SG4 gives Al2TaNbO8 [Immm] (remark: doubtful: it includes the strain energy of another functional's geometry) an energy of mixing from AlNbO4 and AlTaO4 in the Cmmm structure of 0.236 meV/atom.